Computed values

Within HSE06, trigonal Y2O2S is found to have a formation energy from the elements of -3.4 eV/atom.

Within r2SCAN+rVV10, Cs4TlInSb4 (Pnma) is found to have a formation energy from the elements of -0.5 eV/atom.

Ta2H3 (R-3c, rhombohedral) was studied in r2SCAN, where its formation energy from the elements equals -0.1 eV/atom.

Within HSE06, rhombohedral NbScPb2O6 (R3, rhombohedral) is found to have a formation energy from the elements of -2.3 eV/atom.

IrPS (Pmn21, orthorhombic) was studied in r2SCAN, where its formation energy from the elements equals -0.8 eV/atom.

Within r2SCAN+U, Ag5CuO8 (P-1) is found to have a formation energy from the elements of -0.2 eV/atom.

SnHfO3 (R3m, rhombohedral) was studied in r2SCAN, where its formation energy from the elements equals -2.7 eV/atom.

Within r2SCAN+rVV10, NiCs2Te2 (Cmmm, orthorhombic) is found to have a formation energy from the elements of -0.8 eV/atom.

Within r2SCAN, Ti4Be2C5 (R-3m) is found to have a formation energy from the elements of -0.6 eV/atom.

Within r2SCAN, AlMg2F7 (C2/m, monoclinic) is found to have a formation energy from the elements of -3.8 eV/atom.

Within HSE06+D3, TiCl2 (P31m, trigonal) (spin-paired calculation) is found to have a formation energy from the elements of -1.7 eV/atom. Experiment gives TiCl2 (P-3m1) a formation enthalpy of -123 kcal/mol (298 K).

MnPaC2 (P4/nmm, tetragonal) was studied in PBEsol, where its formation energy from the elements equals -0.3 eV/atom.